Formula & Space group & Case & Functional & Remark & Result \\
\hline
Y2In2SeS5 & No. 8 & - & optB88-vdW & doubtful: it includes the strain energy of another functional's geometry & ΔH_mix relative to YInSe3 (P3m1) and YInS3 (P3m1) 16.39 meV/atom \\
InGaSeTe & P63mc & sheet, 3 layers & rVV10 & doubtful & ionization potential (IP) 5.7 eV \\
MgCd4SeTe4 (0 1 0) & No. 8 & 9.1 Å film & HSE06 & - & mean nearest-neighbour distance 2.711 Å; extent of the slab's atomic coordinates along the surface normal 7.413 Å; shortest interatomic distance 2.599 Å \\
ordered InP0.5Sb0.5 & No. 156 & point defect In_P^0 (site 2 of 3), 36-atom cell & r2SCAN & doubtful: the moment doesn't fit the electron count, so bands are partly filled on this k-mesh & calculated gap between the highest occupied and lowest unoccupied levels 0.000 eV \\
CoTeBr & No. 59 & nanosheet, 1 layer & r2SCAN & - & average DOS within approximately ±0.2 eV of the Fermi level 0.285 states/eV per atom; spin polarization near EF 15.84 %; largest on-site spin moment 0.335 μ_B \\
ZrTi4Ir (0 1 0) & No. 12 & 6.7 Å film & SG4 & - & average DOS within approximately ±0.2 eV of the Fermi level 1.625 states/eV per atom \\
FeCoNi3 (11-20) & No. 160 & 8.6 Å film & r2SCAN & - & average DOS within approximately ±0.2 eV of the Fermi level 0.932 states/eV per atom; spin polarization near EF -69.82 %; largest on-site spin moment 3.245 μ_B \\
CsTl4I5 & No. 71 & - & HSE06 & - & calculated smallest valence-to-conduction band gap at the same k-point 3.262 eV \\
MgLa3Y2 & P4/mmm & (101) surface, 10.6 Å film & PBEsol & - & calculated band gap 0.0 eV \\
SbSeCl & P63mc & sheet, 2 layers & r2SCAN+D3(BJ) & - & cleavage energy Ecl 0.3 J/m^2 \\
Ta2Nb2As3P5 & P1 & - & optB88-vdW & doubtful: it includes the strain energy of another functional's geometry & formation energy -0.6 eV per atom \\
BaPdGe2 (11-20) & No. 166 & 4.3 Å film & HSE06 & doubtful & average DOS within approximately ±0.2 eV of the Fermi level 0.374 states/eV per atom \\
NbSe2 & No. 63 & - & rVV10 & - & average DOS within approximately ±0.4 eV of the Fermi level 0.759 states/eV per atom \\
4H-SiC & No. 186 & point defect Ag_i^0, 72-atom cell & r2SCAN & - & maximum atomic displacement in the host lattice 0.190 Å \\
MoW3Pt8 & Immm & - & PET-OMat-S (machine-learned potential) & - & atomic volume 16 Å³ per atom \\
Hf5PtZn4 & P4/mmm & Hg substituting for Zn (next to 8 Hf, 1 Pt and 5 Zn), 1 in 16 & PBEsol & - & average DOS within approximately ±0.4 eV of the Fermi level 0.591 states/eV per atom \\